Simulation summary

PBEsol+SOC predicts that Lu substituting for Sn in Ti3Sn [Pm-3m] (1 in 8) has an average DOS within approximately ±0.4 eV of the Fermi level of 1.405 states/eV per atom.

r2SCAN+D3(BJ) predicts that Sb on the Te site (Sb_Te) (site 2 of 2) in monoclinic Pt2SSe2Te [Cm] (doped with 16.7% antimony) has an average DOS within approximately ±0.4 eV of the Fermi level of 0.188 states/eV per atom.

r2SCAN+rVV10 predicts that As on the Si site (As_Si) in trigonal Sc3PdAl3Si2 (scandium palladium aluminum silicide) [P31m] (1 out of 6) (remark: doubtful: the average over energy may be far from the value at the Fermi level itself, and can even change the other way) has an average DOS within approximately ±0.4 eV of the Fermi level of 0.417 states/eV per atom.

HSE06 gives a neutral Ag-on-Te antisite in Sc6AgTe2 [P-62m] (27-atom cell) an average DOS within approximately ±0.4 eV of the Fermi level of 0.827 states/eV per atom.

LDA gives hexagonal N2PSnTi4 [P-6m2] an average DOS within approximately ±0.4 eV of the Fermi level of 0.532 states/eV per atom.

HSE06 gives tetragonal IrPt23Ag8 intermetallic [P4/mmm] an average DOS within approximately ±0.4 eV of the Fermi level of 0.605 states/eV per atom.

HSE06 predicts that a neutral Mo-on-Zr antisite defect (Mo_Zr) (site 2 of 2) in rhombohedral Hf2Zr2MoC5 (hafnium zirconium molybdenum carbide) [R3m] (periodic cell with 30 atoms) has an average DOS within approximately ±0.4 eV of the Fermi level of 0.206 states/eV per atom.

OFR2 predicts that cubic Nb6WAl intermetallic [Pm-3] has an average DOS within approximately ±0.4 eV of the Fermi level of 0.826 states/eV per atom.

rev-vdW-DF2 predicts that Te3As4 [C2/m] has an average DOS within approximately ±0.4 eV of the Fermi level of 0.194 states/eV per atom.

vdW-DF predicts that Pt on the Cu site (Pt_Cu) in monoclinic CoAu2CuSn4 intermetallic [P2/m] (1 out of 4) has an average DOS within approximately ±0.4 eV of the Fermi level of 0.504 states/eV per atom.

optB86b-vdW predicts that Ag substituting for Cu (4-fold site) in La2PdCu3Al4 [C222] (1 in 9) has an average DOS within approximately ±0.4 eV of the Fermi level of 0.659 states/eV per atom.

MVS predicts that the neutral Zr self-interstitial (Zr_i) in tetragonal C4OZr8 [P-4m2] (periodic cell with 26 atoms) has an average DOS within approximately ±0.4 eV of the Fermi level of 0.509 states/eV per atom.